{"compound": "InAlSb2", "space_group": "P-4m2", "system": "at 1 GPa", "method": "M06-SX", "calculated lowest direct bandgap [eV]": 1.472}
{"compound": "Hf₂GeS₄Se₂", "space_group": "Cm", "system": "uniaxial strain ε = -0.5% along [010]", "method": "r2SCAN+D3(BJ)", "calculated lowest direct bandgap [eV]": 0.870}
{"compound": "alpha-tin monosulfide", "system": "uniaxial strain ε = +2% along [001]", "method": "HISS", "calculated lowest direct bandgap [eV]": 1.984, "measured": "unstrained SnS (orthorhombic, Pnma): smallest direct gap 1.3 eV"}
{"compound": "In3Al2As5", "space_group": "I-4m2", "system": "on the lattice of In3Al2P5", "method": "PBEsol+D3", "calculated lowest direct bandgap [eV]": 0.938}
{"compound": "ordered TiI₀.₅Cl₀.₅Br₂", "space_group": "Pm", "method": "r²SCAN", "calculated lowest direct bandgap [eV]": 0.468}
{"compound": "ordered Ga₀.₇₅Al₀.₂₅P₀.₂₅As₀.₇₅", "space_group": "R3m", "system": "(112̄0)-plane biaxial strain: -2.4%", "method": "LDA", "remark": "doubtful: the result may owe much to the strain of another method's geometry", "calculated lowest direct bandgap [eV]": 0.792}
{"compound": "In4GaAs5", "space_group": "R3m", "method": "HSE06", "calculated lowest direct bandgap [eV]": 0.291, "measured": "Ga0.2In0.8As (alloy, F-43m): band gap 0.51 eV (film, 300 K, direct; epitaxial single crystal on (100) GaAs, n = 1e17-1e18 cm-3, electroreflectance)"}
{"compound": "Cu₂ScAlSe₄", "space_group": "I4̄2m", "system": "+1.5% (001) biaxial strain, out-of-plane dimension fixed", "method": "Hartree-Fock", "calculated lowest direct bandgap [eV]": 8.887}
{"compound": "CsHgBiF₆", "space_group": "P3", "method": "GW (G₀W₀@HSE06)", "calculated lowest direct bandgap [eV]": 6.025}
{"compound": "ZnSiO3", "space_group": "Amm2", "method": "PBEsol", "calculated lowest direct bandgap [eV]": 2.877}
{"compound": "Ba2La2Ag2SeS5", "space_group": "Cm", "method": "WC", "calculated lowest direct bandgap [eV]": 1.194}
{"compound": "InAl₂N₃", "space_group": "P3m1", "system": "+2.25% (101̄0) biaxial strain, out-of-plane dimension fixed", "method": "HSE06", "calculated lowest direct bandgap [eV]": 1.926}
{"compound": "rutile tin dioxide", "space_group": "P4₂/mnm", "system": "uniaxial strain ε = +3.6% along [001]", "method": "QSGW", "calculated lowest direct bandgap [eV]": 3.608, "measured": "unstrained SnO2 (rutile, P42/mnm): band gap 3.5 eV"}
{"compound": "MgHfSiO5", "space_group": "Cc", "method": "HSE06", "calculated lowest direct bandgap [eV]": 6.302}
{"compound": "HgIn₄Sb₄S", "space_group": "R3m", "system": "uniaxial strain ε = -1% along [11̄00]", "method": "HSE12", "calculated lowest direct bandgap [eV]": 0.333, "strain energy per atom [meV per atom]": 0.732, "uniaxial stress (tension positive) [GPa]": -0.693}
{"compound": "β-strontium cyanamide", "method": "MN12-SX", "calculated lowest direct bandgap [eV]": 4.399}
{"compound": "BaSrCa2O2Te2", "space_group": "P3m1", "system": "+3.6% biaxial strain in the (0001) plane, other dimensions held", "method": "HSE06", "calculated lowest direct bandgap [eV]": 2.858}
{"compound": "LaCoPoO₆", "space_group": "P312", "system": "(0001)-plane biaxial strain: +3%", "method": "HISS", "calculated lowest direct bandgap [eV]": 3.647}
{"compound": "Li₃AsSe₄", "space_group": "P4̄3m", "method": "SCAN+rVV10", "calculated lowest direct bandgap [eV]": 0.405}
{"compound": "H3S2", "space_group": "P1", "system": "at 1.5 GPa", "method": "r2SCAN+D3(BJ)", "calculated lowest direct bandgap [eV]": 3.894}
{"compound": "MgZnS2", "space_group": "R3m", "method": "DSH", "calculated lowest direct bandgap [eV]": 4.387}
{"compound": "CaMg₂NAs", "space_group": "P4/mmm", "system": "using the CaMg₂NSb cell parameters", "method": "SCAN+rVV10", "calculated lowest direct bandgap [eV]": 0.175}
{"compound": "zinc-blende ZnS", "space_group": "F4̄3m", "system": "(110)-plane biaxial strain: +2%", "method": "evGW0@r2SCAN", "calculated lowest direct bandgap [eV]": 3.497, "measured": "unstrained ZnS (zincblende, F-43m): band gap 3.68 eV (300 K)"}
{"compound": "Ti₂HgCl₄", "space_group": "C2/m", "system": "under 1 GPa pressure", "method": "HSE06+D3(BJ)", "calculated lowest direct bandgap [eV]": 0.899}